Simulation summary

ωB97X-D3(BJ) run on the gas-phase insertion BCl3 + SiHCl → BCl2SiHCl2 finished: reaction entropy at 298 K and 1 bar = -145.2 J/(mol K), zero-point contribution to the reaction enthalpy = 10.7 kJ/mol
ωB97X-D3(BJ) run on the gas-phase protolysis MoCl3F + HF → MoCl2F2 + HCl finished: reaction entropy at 298 K and 1 bar = 8.5 J/(mol K), zero-point contribution to the reaction enthalpy = -4.7 kJ/mol
PBE0-D3(BJ) run on gas-phase reaction MoCl4(NCMe)2 + H2 → MoHCl3(NCMe)2 + HCl, NCMe: acetonitrile (remark: not checked against measurements) finished: reaction entropy at 298 K and 1 bar = 42 J/(mol K)
ωB97X-D3(BJ) run on the gas-phase abstraction Ni(dmap)2 + CH3 → Ni(CH3N(CH3)CH2CH(CH2)O)(dmap) + CH4, dmap: 1-dimethylamino-2-propoxide finished: reaction entropy at 298 K and 1 bar = 9.5 J/(mol K), zero-point contribution to the reaction enthalpy = 0.0 kJ/mol
ωB97X-D3(BJ) run on gas-phase silylation Cu(iPr-amd) + SiH2Cl2 → Cu(SiHCl2) + HiPr-amd, HiPr-amd: N,N'-diisopropylacetamidine, iPr-amd: N,N'-diisopropylacetamidinate finished: reaction entropy at 298 K and 1 bar = 24.1 J/(mol K), zero-point contribution to the reaction enthalpy = 9.9 kJ/mol
ωB97X-D3(BJ) run on vapor-phase oxidative addition (OA) step Ir(CH2CHCH2)(CO)3 + SiH2Cl2 → IrH(CH2CHCH2)(SiHCl2)(CO)3 finished: reaction entropy at 298 K and 1 bar = -166.2 J/(mol K), zero-point contribution to the reaction enthalpy = 4.2 kJ/mol
ωB97X-D3(BJ) run on gas-phase formation of Ta(C2H5)2(CH3)3 and Zn(C2H5)Cl from Ta(C2H5)(CH3)3Cl and Zn(C2H5)2 via ligand exchange finished: reaction entropy at 298 K and 1 bar = -49.7 J/(mol K), zero-point contribution to the reaction enthalpy = 6.3 kJ/mol
ωB97X-D3(BJ) run on the gas-phase ligand exchange TaBr5 + Al(N(CH3)2)3 → Ta(N(CH3)2)Br4 + Al(N(CH3)2)2Br finished: reaction entropy at 298 K and 1 bar = 31.8 J/(mol K), zero-point contribution to the reaction enthalpy = 1.7 kJ/mol